First-principles data

1. rock-salt PbTe (Fm-3m), +2.4% uniaxial strain along [001]: DFT (PBE) energy relative to the unstrained cell 6.394 meV/atom, uniaxial stress, positive in tension 2.257 GPa
2. indium gallium aluminum antimonide (InGaAlSb₃) (P3m1), (0001) plane strained biaxially by +1.5%: PET-OMat-S (machine-learned potential) volume 33 Å³ per atom
3. tantalum niobium nitride (TaNbN₂) (P6̄m2), ε_[112̄0] = +3%, uniaxial: DFT (PBEsol) volume 11 Å³ per atom
4. Si₃Ge₂ (R3̄m): MACE-MPA-0 (machine-learned potential) (remark: doubtful: it includes the strain energy of another functional's geometry) energy of formation 0.5 eV per atom
5. iron cobalt boride (Fe₃Co₅B₄) (Amm2): DFT (PBE) longest distance from Fe to its first shell of neighbours 2.698 Å
6. ScSn2BiO6 (Imm2): optB86b-vdW (remark: doubtful: the gap is so narrow that the bands may be inverted) mean electron mass 0.62 electron masses
7. Ta₂Nb₂CN₃ (C2/m): DFT (PBEsol) density of states within about 0.2 eV of the Fermi level 0.307 states/eV per atom
8. indium aluminum oxide (InAlO₃) (Pm3̄m), 6 GPa: MACE-MPA-0 (machine-learned potential) volume 10 Å³ per atom
9. Cd₄CF₄ (I4/mmm): DFT (PBE) theoretical smallest direct gap 1.611 eV
10. intermetallic Ni₃Cu₄ (C2/m): DFT (LDA) net moment 0.0 μB per atom
11. intermetallic ScCu (Pm3̄m), cell parameters taken from ScAg: DFT (PBEsol) elastic constant C44 31.92 GPa, Poisson's ratio (Hill average) 0.239, longitudinal speed of sound in a polycrystal 4.311 km/s, transverse speed of sound in a polycrystal 2.523 km/s, elastic Debye temperature 310.3 K
12. WSeTe, nanosheet, isotropic in-plane strain of +3%: Stillinger-Weber (force field) lowest optical phonon at the zone centre (negative if imaginary) 130.0 cm⁻¹
13. HfPd₂Te₄Se₂ (P3m1): PBE+D3(BJ) lattice constant a 3.894 Å, lattice constant c 16.37 Å, density 8.185 g/cm³, mean distance to the nearest neighbour 2.689 Å, shortest distance from Hf to its first shell of neighbours 2.869 Å, longest distance from Hf to its first shell of neighbours 2.876 Å
14. MoVS4 (P-6m2): DFT (PBEsol) (remark: doubtful: it includes the strain energy of another functional's geometry) energy of formation -1.0 eV per atom
15. TaNbFe4In2 (R-3m), -1.2% biaxial strain in the (0001) plane: DFT (PBE) energy relative to the unstrained cell 5.235 meV/atom, mean in-plane stress, positive in tension -4.644 GPa
16. GeSi3 (P-6m2), +0.75% biaxial strain in the (11-20) plane: GFN1-xTB (tight binding) energy relative to the unstrained cell 1.264 meV/atom, mean in-plane stress, positive in tension 1.185 GPa
17. manganese mercury telluride (Mn₃HgTe₄) (P4̄3m), 2 GPa: SevenNet-0 (machine-learned potential) volume 32 Å³ per atom
18. hafnium nitride (Hf₄N₃) (I4/mmm), (001) plane strained biaxially by -1%: DFT (r2SCAN) strain normal to the (001) plane 0.701 %
19. copper indium gallium oxide (Cu₂InGaO₄) (P2/m), ε_[100] = -3%, uniaxial: PBEsol+D3(BJ) (remark: doubtful) hole mass (harmonic mean over directions) 1.044 m_e
20. Sb2Te3, sheet, +1.5% biaxial strain in its plane: HSE03 theoretical band gap 0.8 eV
21. cadmium zinc sulfide (Cd₃ZnS₄) (P4̄3m): DFT (PBEsol) (remark: doubtful) mean electronic relative permittivity 6.363
22. Nb7V (P2/m): RPBE density of states within about 0.2 eV of the Fermi level 1.480 states/eV per atom
23. Cs2RbI3 (I4/mmm): DFT (PBEsol) energy of formation -1.9 eV per atom
24. Ta₃SbO₁₀ (P4mm): DFT (PBEsol) hole mass (harmonic mean over directions) 1.538 m_e
25. HgZnSSe (R3m), (0001) plane strained biaxially by +3%: HSE06@PBE theoretical smallest direct gap 1.005 eV
26. TiW (Cmmm), +2% biaxial strain in the (010) plane: DFT (PBE) theoretical band gap 0.0 eV
27. lutetium gallium oxide (LuGaO₃) (C2/m): r2SCAN+rVV10 (remark: doubtful: it includes the strain energy of another functional's geometry) energy of formation -3.0 eV per atom
28. rock-salt YS (Fm3̄m): DFT (r2SCAN) (remark: without LO-TO splitting) top optical phonon 291 cm⁻¹
29. GeSnS₂Se₂, nanosheet, uniaxial strain of -2.4% parallel to the shortest primitive vector: HSEsol theoretical band gap 0.9 eV
30. scandium indium aluminum nitride (Sc₂InAlN₄) (Pmmm), 20 GPa: GW (G₀W₀@PBE) theoretical smallest direct gap 1.775 eV
31. TiTaVSi6 (P2): SCAN theoretical band gap 0.0 eV
32. Y2VPO8 (I-4m2), -2% biaxial strain in the (001) plane: DFT (PBEsol) energy relative to the unstrained cell 8.779 meV/atom, mean in-plane stress, positive in tension -5.495 GPa